Calculated properties

crystalline Si(110) with a nitrided SiO2 overlayer, O atom (bonded to 2 Si at 1.61 to 1.68 Å with an angle of 148°; 3.4 Å from the defect's centre; 0.5 Å into the amorphous SiO2 from the interface) at a Si dangling bond (backed by three Si, a centre of the Pb family) (charge -1; 0.6 Å into the Si from the interface) in a stack by HSE (remark: one small model of the interface) => ground-state intrinsic atomic orbital (IAO) charge on the oxygen atom -0.90 e
monoclinic HfO2(001)/amorphous SiO2 stack, O atom (bonded to 1 Si at 1.66 Å and 2 Hf at 2.18 to 2.26 Å; 2.1 Å from the defect's centre; 0.1 Å into the amorphous SiO2 from the interface) at an O vacancy (charge +2; 0.5 Å into the monoclinic HfO2 from the interface) in a stack by HSE (remark: one small model of the interface; atoms move off their sites) => ground-state intrinsic atomic orbital (IAO) charge on the oxygen atom -0.88 e